DFT results

dielectric-dependent range-separated hybrid r²SCAN predicts that an adatom of Al on free-standing monolayer 1T-HfSe2 (remark: such values missed their lab check) has a (2+/+) charge transition level above the VBM of 0.55 eV, a (2+/+) charge transition level below the CBM of 1.50 eV and a Fermi-level position of the +2/+1 charge-state transition, with the vacuum level as zero of -5.94 eV.